First-principles data

compound & space group & system & method & remark & result \\
\hline
Ir₂PdY₄ & C2/m, #12 & - & HSE06 & - & volume 22.8 Å³ per atom \\
Mg2PN3 & Cmc21 & Bi substituting for P, 1 in 8 & PBEsol+D3(BJ) & doubtful: it includes the strain energy of another functional's geometry & substitution energy 6.98 eV \\
Si₄TaW (110) & P4/mmm, #123 & 6.8 Å thin film & r2SCAN+SOC & - & work function 4.24 eV \\
monazite-type LaO₄V & - & Er incorporated on the vanadium sublattice, on 1 of 4 sublattice sites & TASK & - & net spin moment of the cell 5 μB; largest spin moment on one atom 3.034 μB \\
Ba₅GaMg₄ (101) & P4/mmm, #123 & 8.1 Å thin film & r2SCAN+SOC & - & calculated band gap 0.00 eV \\
Ag₃Ba₂GaSn₄ & P-4m2, #115 & - & r2SCAN & - & density of states within about 0.4 eV of the Fermi level 0.387 states/eV per atom \\
TiRh2Al & I4/mmm & - & HSE06 & doubtful: it includes the strain energy of another functional's geometry & energy of formation -1.26 eV per atom \\
ordered Zr₁.₈₇₅Ti₀.₁₂₅Co & Imm2, #44 & - & r2SCAN+SOC & - & density of states within about 0.4 eV of the Fermi level 1.042 states/eV per atom \\